Computed values

Q: What does HISS+SOC give for L12 TaRh3 (uniaxially strained by +2.4% along [001], zero transverse strain)?
A: The theoretical band gap is 0.00 eV.

Experiment gives unstrained TiNi (phase not stated) a band gap of 0 eV (metallic, no gap).
Task: estimate the HSE result for TiNi [Pmma] (on the lattice of TiPd).
Answer: theoretical band gap 0.00 eV

Task: estimate the HSE12s result for Cr1 N1 Y2 [R-3m] (under biaxial strain of +3% in the (0001) plane, other dimensions fixed).
Answer: theoretical band gap 0.00 eV

Task: estimate the HSE result for Cd2 Hf1 O4 [C2/m] ((001) biaxial strain, ε = +0.75%).
Answer: theoretical band gap 3.15 eV

Q: What does GGA-PBEsol give for Ba1 Ge1 Zn1 [P63/mmc] (with the lattice vectors of CaZnGe)?
A: The theoretical band gap is 0.00 eV.

Task: estimate the WC result for Ga1 Rh1 Zn2 [P4/mmm] (with the lattice vectors of RhCu2Ga).
Answer: theoretical band gap 0.00 eV

Task: estimate the HSE result for GaHCl [I4/mmm].
Answer: theoretical band gap 3.96 eV

Q: What does PBEsol+DMFT give for Co1 Ni1 [Pm-3m]?
A: The theoretical band gap is 0.00 eV.